Simulation summary

methyl-functionalized amorphous SiO2 (model of SiOCH) with 2.8 Si-CH3/nm² and 1.4 OH/nm², full inhibitor layer of (dimethylamino)dimethyl(3,3,3-trifluoropropyl)silane (bound by SiMe2(C2H4CF3)(NMe2) + H* → SiC5H10F3* + C2H7N), 1.45 nm² cell, 0.7 molecules per nm² by r2SCAN+rVV10 (remark: another form might fill its gaps; one patch of a glass that a learned potential made; the slab may have a lower form) → mean surface-adsorbate Si-O bond length 1.64 Å, average Bader partial charge of the largest surface-bound fragment of a molecule 0.85 e, supercell dipole moment change from the uninhibited surface, positive when the positive end points to the vacuum 0.20 e Å